compound & space group & method & formation energy [eV/atom] & lab value \\
\hline
LiHP$_{2}$O$_{6}$ & R32, no. 155 & PBE+D3(BJ) & -1.56 & - \\
GaN & - & LDA & -0.81 & formation enthalpy -37.7 kcal/mol (N2 equilibrium pressure) \\